First-principles data

BiNa$_2$SbS$_3$Te (Cm), (1+1) SL | BLYP (remark: doubtful: it includes the strain energy of another functional's geometry) | E$_{form}$ -0.63 eV atom⁻¹
PdCoSi2 (Pmmn) | PBEsol | E$_{form}$ -0.51 eV atom⁻¹